Q: What does DFT-PBE give for SnPb2S2Se (11-20) (P3m1, no. 156) (8.5 Å film)?
A: The average nearest-neighbour interatomic distance is 2.727 angstrom, the film thickness t from the outermost nuclear positions is 6.590 angstrom and the separation of the closest pair of atoms is 2.633 angstrom.

Q: What does DFT-PBEsol give for the (100) surface of LaBiOSe2 (P4/nmm) (8.2 Å film)?
A: The specific surface energy is 0.54 J/m^2.

Task: estimate the DFT-PBE result for substitutional zirconium on the tungsten site (Zr_{W}) in MoWN2 (Pmm2, no. 25) (1 in 8).
Answer: density of states within about 0.4 eV of the Fermi energy 0.506 states/eV per atom

Q: What does DFT-PBE give for NbTaAsP (010) (Pc, no. 7) (14.5 Å film)?
A: The average nearest-neighbour interatomic distance is 2.530 angstrom, the film thickness t from the outermost nuclear positions is 13.73 angstrom and the separation of the closest pair of atoms is 2.389 angstrom.

Q: What does DFT-PBEsol give for the (11-20) surface of InAlCO (P3m1) (6.8 Å film)?
A: The specific surface energy is 1.18 J/m^2.

Q: What does DFT-PBE give for Mg4SiGe (P4/mmm, no. 123)?
A: The K_0 is 53 GPa.

Task: estimate the DFT-PBEsol result for NiRuSi2 (P21, no. 4).
Answer: separation of the closest pair of atoms 2.354 angstrom

Q: What does DFT-r2SCAN give for substitutional nickel on the platinum site (Ni_{Pt}) (next to 12 Pt) in AuPt7 (Fm-3m, no. 225) (1 in 28)?
A: The density of states within about 0.4 eV of the Fermi energy is 1.159 states/eV per atom, the spin polarization around the Fermi energy is -9.54 % and the largest local magnetic moment (spin contribution) is 1.111 μB.

Task: estimate the PBE+D3(BJ) result for MoNbSe2Te2 (P-6m2, no. 187).
Answer: isotropic shear modulus μ (Hill approximation) 34.67 GPa, polycrystalline Young's modulus (Hill) 86.05 GPa, elastic modulus C11 147.0 GPa, elastic modulus C12 44.39 GPa, elastic modulus C13 25.30 GPa and elastic modulus C33 63.23 GPa

Q: What does DFT-r2SCAN give for Cd4Hg4SSeTe6 (Pmm2)?
A: The formation energy from the elements is -0.39 eV/atom.

Q: What does DFT-PBE give for Cd5STe4 (Cm, no. 8)?
A: The hole effective mass (harmonic mean over directions) is 0.139 mₑ.

Task: estimate the DFT-r2SCAN result for HfTiO4 (P2/c).
Answer: volume 11.1 Å3/atom

Task: estimate the PBE+rVV10L result for cubic GeTe (100) (12.0 Å film) (remark: doubtful: it includes the strain energy of another functional's geometry).
Answer: specific surface energy 0.29 J/m^2

Task: estimate the PET-OMat-S (machine-learned potential) result for Ga3N2As (I-4m2, no. 119).
Answer: formation energy from the elements -0.20 eV/atom

Q: What does DFT-r2SCAN give for SnHfO4 (100) (Cmmm, no. 65) (13.4 Å film)?
A: The average nearest-neighbour interatomic distance is 2.020 angstrom, the film thickness t from the outermost nuclear positions is 12.91 angstrom and the separation of the closest pair of atoms is 1.953 angstrom.

Q: What does HSE06@PBE give for HfLi2O3 (010) (C2/c, no. 15) (13.4 Å film)?
A: The calculated VBM–CBM gap is 4.79 eV.